Simulation summary

According to HSE06, orthorhombic SrGeOSe2 (#19) has a lattice constant a of 4.770 Å, a lattice constant b of 8.379 Å and a lattice constant c of 12.73 Å.

At the r2SCAN level, a germanium-for-aluminum substitution (Ge_Al) (next to 4 Ag and 8 Al) in tetragonal NiAgAl3 (#107) (substituted fraction x = 1/15) shows a lattice constant a of 2.787 Å, a lattice constant c of 18.86 Å, a mean distance from the doped site to its 12 nearest neighbours of 2.900 Å and a change in volume per atom of 0.916 %.

According to r2SCAN, a fluorine-for-oxygen substitution (F_O) (site 3 of 4) in monoclinic BaGa4O7 (#15) (substituted fraction x = 1/14) has a lattice constant a of 13.86 Å, a lattice constant b of 9.431 Å, a lattice constant c of 5.837 Å, a mean distance from the doped site to its 2 nearest neighbours of 1.967 Å and a change in volume per atom of 2.557 %.

According to r2SCAN, Ag substituting for Pd in ZrPd2Au (I4/mmm) (1 in 16) has a lattice constant a of 4.055 Å, a lattice constant c of 8.172 Å, a mean distance from the doped site to its 12 nearest neighbours of 2.892 Å and a change in volume per atom of 0.478 %.

At the r2SCAN level, a niobium-for-tantalum substitution (Nb_Ta) in cubic HfTaFe4 (#216) (dopant: Nb, 12.5%) shows a lattice constant a of 6.941 Å, a mean distance from the doped site to its 16 nearest neighbours of 2.914 Å and a change in volume per atom of 0.106 %.

According to r2SCAN, a vanadium-for-tantalum substitution in orthorhombic Ti2TaRuAl4 (#25) (substituted fraction x = 1/4) has a lattice constant a of 3.871 Å, a lattice constant b of 3.942 Å, a lattice constant c of 8.093 Å, a mean distance from the doped site to its 12 nearest neighbours of 2.762 Å and a change in volume per atom of -0.950 %.

According to r2SCAN+D3(BJ), monoclinic Zr3Se4Te2 (#12) has a lattice constant a of 19.99 Å, a lattice constant b of 3.857 Å, a lattice constant c of 6.453 Å, a density of 5.639 g/cm³, a mean distance to the nearest neighbour of 2.725 Å and a β of the conventional cell of 90.44 °.

At the PBEsol level, a copper-for-manganese substitution (Cu_Mn) in tetragonal TiMn2Al (#123) (substituted fraction x = 1/16) shows a lattice constant a of 4.076 Å, a lattice constant c of 3.057 Å, a mean distance from the doped site to its 8 nearest neighbours of 2.574 Å and a change in volume per atom of -0.100 %.

At the HSE06 level, Al substituting for In in BiInO3 (Pnma) (1 in 8) shows a lattice constant a of 5.966 Å, a lattice constant b of 8.048 Å, a lattice constant c of 5.555 Å, a mean distance from the doped site to its 6 nearest neighbours of 1.984 Å and a change in volume per atom of -2.432 %.

According to r2SCAN, a vanadium-for-titanium substitution (next to 8 Ru) in orthorhombic Ti3Nb2Ru6Al (#25) (substituted fraction x = 1/6) has a lattice constant a of 3.089 Å, a lattice constant b of 6.149 Å, a lattice constant c of 9.217 Å, a mean distance from the doped site to its 8 nearest neighbours of 2.650 Å and a change in volume per atom of -0.687 %.

At the rVV10 level, trigonal In3Ga3S2Se4 (#156) shows a lattice constant a of 3.916 Å and a lattice constant c of 24.34 Å.

According to r2SCAN, a tantalum-for-titanium substitution (Ta_Ti) (site 1 of 2) in orthorhombic Ti3Rh (#63) (substituted fraction x = 1/24) has a lattice constant a of 6.395 Å, a lattice constant b of 8.887 Å, a lattice constant c of 4.408 Å, a mean distance from the doped site to its 14 nearest neighbours of 2.912 Å and a change in volume per atom of 0.302 %.

According to r2SCAN, a rhenium-for-manganese substitution (Re_Mn) in cubic MnCo2Ge (#225) (substituted fraction x = 1/8) has a lattice constant a of 5.715 Å, a mean distance from the doped site to its 8 nearest neighbours of 2.472 Å and a change in volume per atom of 1.559 %.

At the r2SCAN level, an antimony-for-vanadium substitution (Sb_V) in D022 VPt3 (#139) (substituted fraction x = 1/8) (remark: doubtful) shows a lattice constant a of 3.886 Å, a lattice constant c of 7.929 Å, a mean distance from the doped site to its 12 nearest neighbours of 2.826 Å and a change in volume per atom of 1.658 %.

According to HSE06, trigonal MgHgZn2Te4 (#156) has a lattice constant a of 4.465 Å, a lattice constant c of 14.72 Å, a density of 5.660 g/cm³, a mean distance to the nearest neighbour of 2.707 Å and a shortest distance between two atoms of 2.665 Å.

According to r2SCAN, N substituting for C in TiV2C2 (Immm) (25% N) has a lattice constant a of 2.980 Å, a lattice constant b of 3.988 Å, a lattice constant c of 9.176 Å, a mean distance from the doped site to its 6 nearest neighbours of 2.036 Å and a change in volume per atom of -1.333 %.

According to r2SCAN, Cs substituting for Rb in Rb2MnBr4 (I4/mmm) (1 in 8) has a lattice constant a of 5.342 Å, a lattice constant c of 17.09 Å, a mean distance from the doped site to its 9 nearest neighbours of 3.711 Å and a change in volume per atom of 1.011 %.

According to r2SCAN, Ge10Si5C (P1) has a lattice constant a of 3.866 Å, a lattice constant b of 6.705 Å and a lattice constant c of 12.80 Å.

According to r2SCAN, a bismuth-for-ruthenium substitution (Bi_Ru) in cubic Sr2TiRuO6 (#225) (substituted fraction x = 1/4) has a lattice constant a of 7.957 Å, a mean distance from the doped site to its 6 nearest neighbours of 2.251 Å and a change in volume per atom of 4.880 %.

According to PBEsol, Mn2AlB2 (P4/mbm) has a lattice constant a of 5.554 Å and a lattice constant c of 2.796 Å.

At the r2SCAN level, a tantalum-for-germanium substitution (Ta_Ge) in orthorhombic Ga2GeO5 (#58) (substituted fraction x = 1/4) shows a lattice constant a of 8.199 Å, a lattice constant b of 8.402 Å, a lattice constant c of 5.928 Å, a mean distance from the doped site to its 4 nearest neighbours of 1.861 Å and a change in volume per atom of 3.883 %.

At the HSE06 level, In2TeS4 (I4/m) shows a lattice constant a of 7.504 Å, a lattice constant c of 6.802 Å, a density of 4.209 g/cm³, a mean distance to the nearest neighbour of 2.517 Å and a mean distance from Te to its 4 nearest neighbours of 2.684 Å.

At the r2SCAN level, a phosphorus-for-sulfur substitution (P_S) (site 1 of 2) in orthorhombic Rh2S3 (#60) (substituted fraction x = 1/24) shows a lattice constant a of 8.520 Å, a lattice constant b of 6.028 Å, a lattice constant c of 6.136 Å, a mean distance from the doped site to its 4 nearest neighbours of 2.324 Å and a change in volume per atom of 0.020 %.

At the r2SCAN level, cubic NbN (#221) shows a lattice constant a of 4.243 Å, a density of 6.972 g/cm³, a mean distance to the nearest neighbour of 2.122 Å and a mean distance from N to its 4 nearest neighbours of 2.122 Å. Measurements on NbN (fcc, Fm-3m) find a density of 8.4 g/cm³ (298 K).

According to r2SCAN, trigonal Sc2Zn2O5 (#164) has a lattice constant a of 3.148 Å and a lattice constant c of 12.14 Å.

At the r2SCAN level, an arsenic-for-aluminum substitution (As_Al) (6-fold site) in trigonal Cu2Al3 (#164) (substituted fraction x = 1/18) shows a lattice constant a of 4.124 Å, a lattice constant c of 5.009 Å, a mean distance from the doped site to its 6 nearest neighbours of 2.585 Å and a change in volume per atom of 1.524 %.

At the r2SCAN level, monoclinic Ag2CdSnS3Se (#8) shows a lattice constant a of 8.257 Å, a lattice constant b of 8.145 Å, a lattice constant c of 7.296 Å and a β of the conventional cell of 124.2 °.

At the r2SCAN level, a lutetium-for-barium substitution (Lu_Ba) in tetragonal perovskite BaTiO3 (substituted fraction x = 1/8) shows a lattice constant a of 3.981 Å, a lattice constant c of 4.021 Å and a change in volume per atom of -1.595 %.

At the r2SCAN level, monoclinic Al5As3Se3 (#6) shows a lattice constant a of 3.951 Å, a lattice constant b of 11.84 Å and a lattice constant c of 5.659 Å.

According to HSE06+D3, a boron-for-gallium substitution (B_Ga) (site 2 of 2) in gamma-GaSe (#160) (substituted fraction x = 1/14) has a lattice constant a of 3.719 Å, a lattice constant c of 24.38 Å, a mean distance from the doped site to its 4 nearest neighbours of 2.112 Å and a change in volume per atom of -3.514 %.

According to HSE06, a tin-for-arsenic substitution (Sn_As) in chalcopyrite MgSiAs2 (dopant: Sn, 12.5%) has a lattice constant a of 5.985 Å, a lattice constant c of 10.88 Å, a mean distance from the doped site to its 4 nearest neighbours of 2.687 Å and a change in volume per atom of 3.961 %.

According to r2SCAN, Mo substituting for W (5-fold site) in Ag2W2O7 (P-1) (1 in 8) has a lattice constant a of 6.008 Å, a lattice constant b of 7.081 Å, a lattice constant c of 7.600 Å, a mean distance from the doped site to its 5 nearest neighbours of 1.882 Å and a change in volume per atom of -0.139 %.